Computed values

r2SCAN+U shifted to the HSE06 gap predicts that CsU2O6 [Imma] has a RI at 589 nm (along a) of 2.03, a real part of the refractive index for E ∥ b at 589 nm of 2.02 and a n_c(589 nm) of 2.02.
r2SCAN gives Rh6WMg [No. 123] a C11 of 434 GPa, a C12 of 89.2 GPa, a C13 of 187 GPa, a C33 of 383 GPa, a C44 of 185 GPa and a C66 of 83.9 GPa.
r2SCAN gives In5CoHo [No. 123] a DOS at the Fermi level of 0.31 per eV per atom.
r2SCAN gives BaCu4Ge2 [Cmmm] a Ge 4p PDOS per atom integrated over occupied states of 3.6 and a mean energy of the filled germanium 4p states measured from the Fermi level of -2.71 eV.